Within DD-RSH-CAM, P on O's site in ZrO2 [Pca21] (on the 4a site with 3 Zr + 1 O neighbours at a mean 2.23 Å) is found to have a d_NN(P–O) at q = +5 of 1.56 angstrom, a distance of the P atom from the lattice site, charge +5 of 1.17 angstrom, a d_NN(P–O) at q = +3 of 1.62 angstrom, a distance of the P atom from the lattice site, charge +3 of 1.18 angstrom, a d_NN(P–O) at q = +1 of 1.70 angstrom and a distance of the P atom from the lattice site, charge +1 of 0.79 angstrom.

Within DD-RSH-CAM, Pᵢ in hafnium(IV) oxide (HfO₂) [#29] is found to have a d_NN(P–O) at q = +5 of 1.67 angstrom, a d_NN(P–O) at q = +3 of 1.55 angstrom, a d_NN(P–O) at q = +1 of 1.61 angstrom, a d_NN(P–O) at q = -1 of 1.68 angstrom and a d_NN(P–Hf) at q = -3 of 2.38 angstrom.

P_Zr in hafnium zirconate (HfZrO₄) [#65] was studied in r2SCAN meta-GGA, where its d_NN(P–O) at q = +1 equals 1.57 angstrom, its distance of the P atom from the lattice site, charge +1 equals 0.68 angstrom, its d_NN(P–O) at q = -1 equals 1.68 angstrom and its distance of the P atom from the lattice site, charge -1 equals 0.53 angstrom.